formula; case; method; result
gaseous CH2FCN; name: fluoroacetonitrile; ωB97X-D3(BJ); "q_Hirshfeld(F) -0.09 e; Hirshfeld partial charge on the CH2 unit 0.23 e; Hirshfeld charge on the C atom not bonded to H 0.07 e; q_Hirshfeld(N) -0.21 e"
gaseous CH2FO⁻; singlet, anion of: fluoromethoxy radical; ωB97X-D3(BJ); "q_Hirshfeld(F) -0.37 e; Hirshfeld partial charge on the CH2 unit -0.12 e; q_Hirshfeld(O) -0.52 e"